Relaxed structures from a DFT study of an As vacancy near the interface of Al2O3 on Ga-terminated GaAs(001)

They can include metastable forms and reference structures, such as a clean host or a free molecule. Learned potentials proposed many of the starting structures, and made any amorphous part.

A periodic cell (Al56As47Ga56H2O95, charge -1), relaxed in HSE06:
256
Lattice="11.3358 0 0 0 11.3358 0 -0.0466 0.1965 31.2178" pbc="T T T"
O 1.761 4.094 0.222
Ga 8.695 8.707 0.16
Ga 2.583 8.837 0.23
Ga 8.183 2.756 0.256
Ga 5.823 5.514 0.324
Ga 0.158 11.273 0.322
Ga 5.285 0.49 0.487
Ga 2.885 2.922 0.977
As 9.833 4.301 1.39
As 1.279 7.165 1.477
As 7.093 7.279 1.487
As 4.126 10.068 1.7
As 9.923 10.071 1.743
As 1.367 1.349 1.926
As 6.987 1.482 1.881
As 4.393 4.461 1.959
Ga 8.486 5.755 2.934
Ga 11.245 2.98 3.009
Ga 5.641 8.627 3.013
Ga 2.725 5.87 3.056
Ga 11.33 8.553 3.072
Ga 8.485 0.065 3.209
Ga 2.827 0.032 3.311
Ga 5.73 2.998 3.353
As 9.887 1.573 4.531
As 1.357 4.367 4.452
As 9.878 7.141 4.454
As 4.2 7.255 4.48
As 7.03 9.984 4.537
As 4.245 1.528 4.627
As 7.164 4.468 4.6
As 1.371 9.94 4.6
Ga 11.304 5.767 5.92
Ga 5.63 5.856 5.95
Ga 8.48 8.563 5.923
Ga -0.008 0.121 5.953
Ga 5.675 0.107 6.019
Ga 2.772 2.973 5.951
Ga 8.497 2.958 6.002
Ga 2.84 8.611 6.02
As 4.213 4.394 7.331
As 9.911 9.999 7.322
As 1.427 1.515 7.392
As 7.076 1.545 7.411
As 9.917 4.367 7.379
As 1.393 7.173 7.367
As 7.035 7.261 7.414
As 4.24 10.053 7.43
Ga 8.538 0.079 8.767
Ga 5.559 2.947 8.806
Ga 11.318 2.928 8.782
Ga 2.823 5.793 8.796
Ga 8.458 5.777 8.766
Ga 0.002 8.617 8.795
Ga 2.898 0.166 8.904
Ga 5.663 8.716 8.915
As 9.911 1.506 10.186
As 1.409 4.338 10.164
As 7.026 4.377 10.159
As 4.208 7.24 10.239
As 9.899 7.164 10.167
As 1.423 10.027 10.241
As 7.148 10.147 10.316
As 4.414 1.456 10.367
Ga 8.126 2.627 11.535
Ga 2.783 2.838 11.516
Ga 11.297 0.086 11.639
Ga 11.266 5.688 11.571
Ga 5.669 5.823 11.601
Ga 8.512 8.583 11.59
Ga 2.879 8.689 11.745
Ga 6.609 0.526 12.14
As 9.757 4.171 12.823
As 4.122 4.366 12.891
As 1.379 1.526 13.049
As 1.334 7.131 13.019
As 4.482 10.204 12.98
As 7.003 7.281 13.053
As 9.9 9.955 13.056
Ga 8.484 5.718 14.169
Ga 8.111 11.201 14.259
Ga 2.907 0.102 14.361
Ga 11.173 2.927 14.385
Ga 2.717 5.686 14.443
Ga 11.309 8.557 14.499
Ga 5.493 8.641 14.589
Ga 5.164 3.206 14.67
As 9.726 1.354 15.635
As 7.013 4.404 15.585
As 9.802 7.005 15.805
As 1.577 9.959 15.768
As 1.276 4.269 15.918
As 3.983 7.152 15.885
As 4.042 1.577 16.041
As 7.07 9.887 16.118
Ga 0.128 0.158 16.92
Ga 8.225 2.784 16.866
Ga 5.592 5.786 17.059
Ga 5.814 0.344 17.228
Ga 0.125 5.953 17.302
Ga 8.178 7.981 17.347
Ga 2.28 2.711 17.599
Ga 2.631 8.545 17.636
O 6.963 1.743 17.895
O 0.887 7.649 17.895
H 4.997 4.686 18.042
O 6.64 7.099 17.974
O 1.183 1.226 18.156
O 8.71 3.615 18.427
O 11.121 10.379 18.403
O 4.284 8.38 18.646
O 4.767 11.194 18.69
Al 11.088 8.675 18.793
O 11.227 5.059 18.912
O 9.416 7.965 18.859
O 2.766 3.864 19.002
O 2.275 9.978 19.209
Al 7.527 2.423 19.488
Al 5.789 7.607 19.539
Al 1.071 11.28 19.515
Al 10.001 3.858 19.669
Al 3.964 9.735 19.776
Al 5.196 0.757 20.096
O 6.373 3.768 20.069
Al 4.355 4.025 20.05
Al 1.347 4.738 20.106
O 4.907 6.045 20.213
O 6.903 0.728 20.32
O 9.091 2.311 20.345
O 1.867 6.574 20.279
O 0.303 3.157 20.35
O 7.318 6.907 20.413
O 6.053 9.286 20.461
Al 8.865 7.672 20.572
O 11.302 8.581 20.576
O 4.336 2.207 20.664
O 9.02 4.915 20.84
Al 7.202 5.193 20.798
O 10.871 11.272 20.756
O 1.832 0.879 20.975
Al 3.451 6.67 21.031
O 8.724 9.355 21.099
O 3.806 8.425 21.158
Al 7.318 10.483 21.203
O 4.255 10.996 21.176
O 3.083 4.639 21.268
Al 9.717 1.113 21.351
Al 0.561 7.062 21.397
O 0.285 5.286 21.637
Al 10.391 9.786 21.571
Al 0.878 2.193 21.656
Al 3.368 1.166 21.795
O 9.873 7.13 22.045
O 8.554 0.223 22.226
Al 5.013 9.257 22.22
Al 9.972 5.259 22.374
O 6.742 5.194 22.519
O 10.755 1.823 22.618
O 2.144 2.732 22.805
O 6.46 10.314 22.845
O 3.536 6.538 22.907
Al 2.977 4.466 23.021
O 1.042 7.673 23.004
O 6.025 7.863 23.035
O 6.665 2.102 23.261
O 9.01 3.848 23.301
Al 5.38 6.177 23.319
O 10.742 9.68 23.308
O 3.973 0.85 23.439
Al 7.22 3.787 23.501
O 4.622 4.365 23.618
O 3.715 9.396 23.586
Al 7.65 0.339 23.752
Al 10.64 7.612 23.812
Al 2.641 7.911 23.772
Al 9.83 2.452 23.989
O 10.622 5.817 24.01
Al 7.118 8.864 24.079
O 1.482 0.675 24.263
Al 5.323 1.608 24.265
Al 3.073 10.886 24.436
O 2.021 4.428 24.545
Al 0.371 10.655 24.456
Al 1.526 2.56 24.596
O 8.234 10.184 24.57
O 8.77 7.807 24.678
O 8.753 1.388 24.83
O 11.149 3.079 24.944
O 1.756 9.682 24.995
O 5.301 6.275 25.072
O 6.413 0.493 25.204
O 6.814 4.204 25.152
Al 5.006 4.447 25.401
Al 10.866 4.8 25.382
O 4.671 2.638 25.507
O 2.318 7.177 25.453
Al 9.475 9.374 25.493
O 11.017 8.166 25.555
O 6.105 8.952 25.619
O 10.605 10.767 25.812
O 3.983 11.387 25.915
Al 2.242 5.454 25.998
Al 1.331 8.459 26.212
O 9.391 5.128 26.317
Al 5.855 7.327 26.33
Al 7.79 1.144 26.409
O 2.018 2.289 26.358
Al 5.645 10.523 26.364
Al 8.963 7.094 26.492
Al 3.694 1.717 26.587
O 3.752 4.866 26.629
Al 7.606 4.566 26.708
O 0.623 5.227 26.716
O 7.34 6.501 26.809
O 7.919 2.773 27.028
O 8.881 8.903 27.091
Al 10.537 11.076 27.542
O 4.615 7.238 27.575
O 6.687 11.485 27.599
O 2.085 9.018 27.732
O 9.078 0.681 27.786
Al 0.859 2.292 27.763
O 6.042 4.527 27.781
O 4.825 9.845 27.838
O 0.694 0.55 28.009
O 10.673 3.159 27.977
O 9.947 6.91 27.982
Al 10.402 5.17 28.082
O 4.348 1.672 28.199
Al 4.504 5.543 28.247
Al 9.013 2.651 28.413
Al 3.74 8.542 28.374
O 11.014 9.692 28.497
O 8.616 4.512 28.711
Al 9.664 8.542 28.757
Al 4.83 11.315 28.768
Al 1.425 10.351 28.909
O 1.866 2.837 29.097
O 3.018 5.393 29.077
Al 7.699 11.456 29.207
Al 6.944 4.857 29.271
O 3.022 11.298 29.275
Al 3.14 1.721 29.523
O 0.097 5.339 29.569
O 5.676 6.021 29.722
O 8.434 9.847 29.706
Al 1.715 4.577 29.77
O 8.298 1.85 29.864
O 3.502 8.497 30.047
O 6.016 11.46 30.07
H 10.802 0.987 30.404
O 9.8 7.728 30.457
O 1.184 10.155 30.693
O 6.93 4.239 30.908
O 3.95 1.979 31.038
Ga 10.876 6.261 31.137

A periodic cell (Al56As47Ga56H2O95, charge -1), relaxed in HSE06:
256
Lattice="11.3358 0 0 0 11.3358 0 -0.0466 0.1965 31.2178" pbc="T T T"
O 1.755 4.104 0.225
Ga 8.688 8.715 0.163
Ga 2.577 8.845 0.235
Ga 8.178 2.764 0.258
Ga 5.817 5.524 0.324
Ga 0.149 11.282 0.323
Ga 5.279 0.5 0.491
Ga 2.879 2.933 0.979
As 9.824 4.312 1.393
As 1.269 7.177 1.481
As 7.081 7.292 1.488
As 4.114 10.083 1.704
As 9.912 10.085 1.745
As 1.356 1.363 1.925
As 6.98 1.496 1.884
As 4.384 4.476 1.959
Ga 8.475 5.769 2.935
Ga 11.237 2.995 3.012
Ga 5.631 8.646 3.014
Ga 2.716 5.885 3.059
Ga 11.318 8.568 3.073
Ga 8.476 0.08 3.215
Ga 2.811 0.046 3.314
Ga 5.722 3.014 3.352
As 9.877 1.595 4.536
As 1.347 4.384 4.458
As 9.865 7.157 4.453
As 4.183 7.281 4.479
As 7.018 10.002 4.541
As 4.234 1.544 4.622
As 7.148 4.487 4.601
As 1.349 9.962 4.605
Ga 2.768 2.988 5.95
Ga 11.289 5.787 5.921
Ga 5.617 5.887 5.944
Ga 8.468 8.577 5.925
Ga 5.66 0.13 6.02
Ga 11.307 0.141 5.966
Ga 8.485 2.981 6.004
Ga 2.818 8.633 6.022
As 4.197 4.432 7.323
As 9.879 10.022 7.331
As 1.424 1.534 7.397
As 7.07 1.56 7.41
As 9.899 4.394 7.383
As 1.367 7.202 7.37
As 7.02 7.283 7.413
As 4.237 10.06 7.43
Ga 8.48 0.061 8.803
Ga 11.303 2.949 8.773
Ga 5.597 3.023 8.767
Ga 2.804 5.827 8.794
Ga 8.442 5.81 8.774
Ga 11.306 8.645 8.8
Ga 2.872 0.143 8.895
Ga 5.677 8.75 8.932
As 1.351 4.399 10.148
As 9.908 1.506 10.157
As 7.044 4.394 10.183
As 9.837 7.238 10.19
As 4.203 7.255 10.229
As 4.308 1.611 10.293
As 1.41 10.03 10.259
As 7.003 10.273 10.386
Ga 8.16 2.599 11.538
Ga 2.742 2.99 11.548
Ga -0.012 0.158 11.631
Ga 11.215 5.741 11.57
Ga 5.606 5.796 11.603
Ga 8.359 8.642 11.578
Ga 2.87 8.681 11.753
Ga 6.076 1.014 12.067
As 9.761 4.176 12.819
As 4.146 4.357 12.965
As 1.329 7.126 13.02
As 9.896 9.96 13.002
As 4.44 10.222 12.971
As 1.421 1.543 13.054
As 6.987 7.236 13.053
Ga 5.404 2.585 14.147
Ga 8.438 5.642 14.206
Ga 2.92 0.104 14.423
Ga 11.247 2.98 14.352
Ga 2.745 5.687 14.447
Ga 11.298 8.531 14.498
Ga 5.484 8.62 14.513
Ga 8.698 10.989 14.792
As 6.874 4.241 15.405
As 9.873 1.499 15.813
As 9.797 6.96 15.79
As 1.566 9.928 15.762
As 1.32 4.274 15.937
As 3.999 7.167 15.884
As 4.055 1.629 16.014
As 7.023 9.867 16.139
Ga 8.145 2.874 16.869
Ga 0.233 0.158 16.978
Ga 5.597 5.698 16.961
Ga 5.766 0.39 17.212
Ga 0.142 5.938 17.302
Ga 8.188 7.905 17.34
Ga 2.354 2.689 17.608
Ga 2.639 8.531 17.65
O 6.963 1.743 17.897
O 6.643 7.037 17.925
O 0.887 7.637 17.898
H 5.019 4.662 18.017
O 1.25 1.207 18.212
O 8.668 3.659 18.441
O 11.151 10.368 18.428
O 4.308 8.357 18.642
O 4.784 11.177 18.695
Al 11.09 8.661 18.798
O 11.225 5.048 18.913
O 9.413 7.958 18.857
O 2.781 3.868 19.011
O 2.306 9.949 19.218
Al 7.526 2.411 19.491
Al 5.793 7.561 19.5
Al 1.103 11.252 19.554
Al 9.998 3.852 19.665
Al 4.006 9.712 19.779
Al 5.2 0.749 20.098
O 6.368 3.749 20.084
Al 4.36 4.02 20.062
Al 1.351 4.726 20.106
O 4.906 6.021 20.203
O 6.907 0.724 20.324
O 9.114 2.283 20.304
O 1.872 6.562 20.281
O 0.313 3.149 20.356
O 7.322 6.886 20.384
O 6.054 9.269 20.449
Al 8.862 7.663 20.572
O 11.298 8.564 20.581
O 4.334 2.194 20.669
Al 7.206 5.176 20.796
O 10.884 11.253 20.774
O 9.021 4.894 20.851
O 1.839 0.856 21.009
Al 3.458 6.654 21.035
O 8.723 9.345 21.099
O 3.813 8.408 21.163
Al 7.316 10.473 21.199
O 4.27 10.983 21.182
Al 9.726 1.103 21.346
O 3.088 4.633 21.281
Al 0.569 7.051 21.4
O 0.284 5.28 21.638
Al 10.389 9.771 21.58
Al 0.886 2.187 21.665
Al 3.382 1.149 21.804
O 9.861 7.121 22.05
O 8.556 0.22 22.223
Al 5.017 9.242 22.224
Al 9.973 5.252 22.379
O 6.742 5.19 22.519
O 10.753 1.823 22.616
O 2.144 2.73 22.817
O 6.465 10.303 22.843
O 3.541 6.53 22.914
Al 2.979 4.459 23.032
O 1.043 7.665 23.007
O 6.031 7.854 23.04
O 6.666 2.099 23.266
O 9.009 3.843 23.307
Al 5.382 6.169 23.328
O 10.739 9.667 23.317
O 3.978 0.842 23.449
Al 7.219 3.785 23.506
O 4.626 4.359 23.628
O 3.718 9.389 23.591
Al 7.653 0.333 23.75
Al 10.64 7.606 23.817
Al 2.643 7.904 23.775
Al 9.83 2.447 23.99
O 10.624 5.811 24.014
Al 7.121 8.858 24.084
O 1.482 0.67 24.27
Al 5.326 1.605 24.273
Al 3.075 10.879 24.443
Al 0.372 10.65 24.46
Al 1.526 2.556 24.602
O 2.02 4.426 24.554
O 8.237 10.179 24.569
O 8.769 7.802 24.684
O 8.755 1.382 24.831
O 11.147 3.074 24.948
O 1.757 9.676 24.998
O 5.302 6.272 25.08
O 6.416 0.487 25.206
O 6.817 4.204 25.156
Al 5.009 4.443 25.413
Al 10.866 4.795 25.387
O 4.675 2.634 25.517
O 2.318 7.174 25.458
Al 9.477 9.371 25.495
O 11.017 8.161 25.56
O 6.106 8.95 25.624
O 10.606 10.764 25.816
O 3.982 11.383 25.923
Al 2.24 5.452 26.005
Al 1.331 8.456 26.217
O 9.392 5.129 26.321
Al 5.854 7.326 26.337
Al 7.79 1.142 26.41
O 2.018 2.287 26.363
Al 5.646 10.521 26.371
Al 8.962 7.093 26.497
Al 3.693 1.713 26.593
O 3.75 4.862 26.635
Al 7.607 4.565 26.713
O 0.621 5.225 26.723
O 7.34 6.501 26.817
O 7.918 2.772 27.028
O 8.88 8.905 27.094
Al 10.535 11.077 27.545
O 4.611 7.24 27.578
O 6.687 11.486 27.603
O 2.083 9.019 27.736
O 9.078 0.683 27.789
Al 0.857 2.293 27.767
O 6.038 4.527 27.782
O 4.825 9.844 27.847
O 0.691 0.551 28.013
O 10.67 3.16 27.982
O 9.944 6.912 27.988
Al 10.399 5.172 28.085
O 4.345 1.672 28.205
Al 4.498 5.544 28.249
Al 9.01 2.65 28.414
Al 3.737 8.542 28.38
O 11.011 9.694 28.502
O 8.609 4.513 28.71
Al 9.66 8.544 28.761
Al 4.824 11.315 28.775
Al 1.421 10.353 28.914
O 1.862 2.841 29.101
O 3.011 5.399 29.078
Al 7.694 11.46 29.211
Al 6.939 4.861 29.272
O 3.017 11.3 29.282
Al 3.135 1.725 29.527
O 0.09 5.342 29.573
O 5.67 6.025 29.721
O 8.429 9.852 29.708
Al 1.709 4.583 29.772
O 8.293 1.854 29.867
O 3.496 8.502 30.053
O 6.012 11.465 30.076
H 10.796 0.993 30.402
O 9.793 7.734 30.461
O 1.177 10.163 30.697
O 6.926 4.248 30.91
O 3.945 1.989 31.042
Ga 10.87 6.267 31.14

A periodic cell (Al56As47Ga56H2O95, charge -2, net moment 1 μB), relaxed in HSE06:
256
Lattice="11.3358 0 0 0 11.3358 0 -0.0466 0.1965 31.2178" pbc="T T T"
O 1.757 4.096 0.211
Ga 8.683 8.705 0.16
Ga 2.573 8.838 0.231
Ga 8.173 2.756 0.258
Ga 5.812 5.512 0.325
Ga 0.144 11.273 0.321
Ga 5.272 0.488 0.488
Ga 2.873 2.924 0.977
As 9.821 4.302 1.387
As 1.267 7.166 1.472
As 7.079 7.279 1.483
As 4.111 10.071 1.7
As 9.908 10.072 1.739
As 1.352 1.352 1.92
As 6.973 1.481 1.875
As 4.38 4.462 1.958
Ga 8.472 5.755 2.938
Ga 11.23 2.981 3.014
Ga 5.628 8.629 3.018
Ga 2.712 5.874 3.06
Ga 11.317 8.554 3.072
Ga 8.466 0.063 3.211
Ga 2.807 0.035 3.314
Ga 5.714 2.993 3.353
As 9.866 7.144 4.449
As 9.863 1.578 4.524
As 1.344 4.372 4.451
As 4.181 7.262 4.477
As 7.014 9.984 4.54
As 4.228 1.529 4.625
As 7.146 4.464 4.593
As 1.349 9.944 4.6
Ga 11.29 5.773 5.925
Ga 5.613 5.855 5.945
Ga 8.469 8.564 5.932
Ga 5.649 0.104 6.031
Ga 11.294 0.124 5.953
Ga 2.762 2.979 5.957
Ga 8.473 2.955 6.011
Ga 2.825 8.622 6.029
As 4.205 4.401 7.334
As 9.881 10.013 7.333
As 1.4 1.518 7.371
As 7.058 1.538 7.413
As 9.896 4.373 7.375
As 1.374 7.183 7.368
As 7.016 7.257 7.397
As 4.225 10.046 7.441
Ga 5.532 2.922 8.819
Ga 11.3 2.93 8.772
Ga 2.817 5.809 8.8
Ga 8.438 5.788 8.766
Ga 11.318 8.635 8.803
Ga 8.445 11.359 8.82
Ga 2.874 0.189 8.896
Ga 5.705 8.739 8.933
As 1.375 4.364 10.147
As 9.897 1.49 10.154
As 7.018 4.371 10.153
As 9.855 7.205 10.17
As 4.209 7.251 10.229
As 1.417 10.031 10.246
As 4.368 1.449 10.364
As 6.982 10.245 10.401
Ga 8.314 2.783 11.532
Ga 2.772 2.879 11.498
Ga 11.292 0.105 11.643
Ga 5.625 5.797 11.608
Ga 11.283 5.765 11.556
Ga 8.396 8.638 11.552
Ga 2.9 8.708 11.769
As 4.106 4.349 12.915
As 9.844 4.259 12.853
As 4.491 10.222 12.945
Ga 6.893 1.323 12.961
As 1.399 1.52 13.045
As 1.352 7.151 13.015
As 6.985 7.258 13.047
As 9.881 9.935 13.026
Ga 8.451 5.7 14.199
Ga 5.341 2.837 14.355
Ga 11.225 2.933 14.379
Ga 2.724 5.671 14.439
Ga 2.923 11.401 14.371
Ga 11.294 8.547 14.493
Ga 5.458 8.636 14.537
Ga 8.32 11.173 14.456
As 6.937 4.328 15.502
As 9.802 1.411 15.723
As 9.796 6.993 15.803
As 1.561 9.938 15.767
As 1.3 4.265 15.93
As 3.998 7.126 15.882
As 4.037 1.594 16.018
As 7.045 9.866 16.118
Ga 8.188 2.821 16.858
Ga 0.172 0.156 16.95
Ga 5.604 5.725 17.022
Ga 5.779 0.351 17.199
Ga 0.123 5.937 17.294
Ga 8.171 7.966 17.335
Ga 2.329 2.684 17.588
Ga 2.644 8.495 17.597
O 6.955 1.736 17.896
O 0.889 7.627 17.899
O 6.644 7.061 17.957
H 5.013 4.661 18.059
O 1.213 1.215 18.189
O 8.684 3.629 18.436
O 11.126 10.374 18.423
O 4.287 8.356 18.648
O 4.771 11.163 18.686
Al 11.097 8.665 18.787
O 11.22 5.047 18.912
O 9.419 7.964 18.856
O 2.765 3.855 19.007
O 2.273 9.963 19.227
Al 7.527 2.415 19.478
Al 5.796 7.585 19.515
Al 1.084 11.266 19.529
Al 9.995 3.849 19.663
Al 3.959 9.717 19.763
Al 4.361 4.012 20.037
Al 5.205 0.736 20.079
O 6.372 3.753 20.083
Al 1.348 4.721 20.091
O 4.922 6.037 20.215
O 6.908 0.713 20.321
O 9.098 2.293 20.328
O 1.874 6.555 20.276
O 0.302 3.148 20.356
O 7.328 6.897 20.403
O 6.059 9.266 20.465
O 4.34 2.185 20.65
Al 8.87 7.668 20.563
O 11.301 8.564 20.576
O 9.019 4.899 20.847
Al 7.199 5.186 20.793
O 10.88 11.262 20.773
O 1.836 0.866 20.998
Al 3.46 6.656 21.023
O 8.728 9.348 21.103
O 3.798 8.413 21.162
Al 7.32 10.472 21.198
O 4.269 10.978 21.175
Al 9.72 1.105 21.349
O 3.102 4.63 21.269
Al 0.572 7.05 21.39
O 0.287 5.279 21.638
Al 10.397 9.772 21.569
Al 0.882 2.188 21.661
Al 3.384 1.145 21.782
O 9.868 7.124 22.047
O 8.554 0.221 22.228
Al 5.013 9.252 22.205
Al 9.974 5.255 22.37
O 6.742 5.193 22.52
O 10.754 1.82 22.62
O 2.136 2.74 22.813
O 6.462 10.307 22.845
O 3.538 6.528 22.907
Al 2.978 4.462 23.019
O 1.044 7.667 23
O 6.022 7.859 23.037
O 6.664 2.102 23.262
O 9.009 3.846 23.306
Al 5.38 6.173 23.317
O 10.739 9.67 23.31
O 3.972 0.849 23.436
Al 7.219 3.787 23.5
O 4.623 4.357 23.623
O 3.715 9.394 23.584
Al 7.647 0.336 23.747
Al 10.641 7.608 23.804
Al 2.646 7.905 23.761
Al 9.828 2.448 23.988
O 10.622 5.814 24.01
Al 7.112 8.866 24.075
O 1.479 0.675 24.263
Al 5.32 1.61 24.262
Al 3.071 10.884 24.431
O 2.019 4.432 24.547
Al 0.369 10.655 24.451
Al 1.523 2.563 24.592
O 8.23 10.183 24.571
O 8.765 7.805 24.678
O 8.751 1.385 24.83
O 11.145 3.076 24.947
O 1.753 9.684 24.993
O 5.3 6.273 25.072
O 6.408 0.492 25.2
O 6.814 4.203 25.152
Al 5.006 4.445 25.403
Al 10.864 4.798 25.38
O 2.319 7.178 25.449
O 4.671 2.635 25.512
Al 9.474 9.37 25.486
O 11.015 8.161 25.551
O 6.101 8.952 25.619
O 10.602 10.765 25.808
O 3.977 11.385 25.913
Al 2.239 5.456 25.997
Al 1.329 8.459 26.204
O 9.389 5.127 26.316
Al 5.852 7.327 26.327
Al 7.787 1.141 26.405
O 2.015 2.289 26.355
Al 5.641 10.524 26.363
Al 8.959 7.095 26.488
Al 3.689 1.713 26.585
O 3.748 4.865 26.627
Al 7.604 4.564 26.709
O 0.619 5.227 26.715
O 7.337 6.501 26.809
O 7.912 2.771 27.025
O 8.879 8.905 27.086
Al 10.531 11.074 27.537
O 4.611 7.241 27.571
O 6.686 11.482 27.594
O 2.078 9.017 27.727
O 9.075 0.682 27.781
Al 0.852 2.292 27.757
O 6.034 4.527 27.776
O 4.817 9.846 27.836
O 0.687 0.55 28.003
O 10.665 3.158 27.975
O 9.94 6.911 27.979
Al 10.394 5.171 28.079
O 4.34 1.669 28.198
Al 4.495 5.545 28.244
Al 9.005 2.646 28.41
Al 3.731 8.541 28.37
O 11.007 9.692 28.495
O 8.604 4.511 28.704
Al 9.655 8.543 28.756
Al 4.815 11.312 28.771
Al 1.416 10.349 28.909
O 1.86 2.841 29.088
O 3 5.405 29.062
Al 7.688 11.455 29.206
Al 6.933 4.854 29.269
O 3.009 11.299 29.272
Al 3.129 1.723 29.521
O 0.085 5.339 29.565
O 5.661 6.015 29.718
O 8.424 9.846 29.7
Al 1.706 4.582 29.762
O 8.287 1.848 29.859
O 3.491 8.504 30.042
O 6.005 11.458 30.067
H 10.794 0.98 30.393
O 9.788 7.728 30.451
O 1.174 10.156 30.69
O 6.92 4.236 30.902
O 3.94 1.981 31.033
Ga 10.866 6.26 31.138
